Q: What does DFT (PBE) give for ordered Ta₁.₅Nb₀.₅O₅ (space group Pm) (remark: doubtful: it includes the strain energy of another functional's geometry)?
A: The E_f is -2.84 eV atom⁻¹.

Q: What does PET-OMat-S+D3(BJ) (machine-learned potential) give for In2SeS (space group P63mc)?
A: The E_f is -0.54 eV atom⁻¹.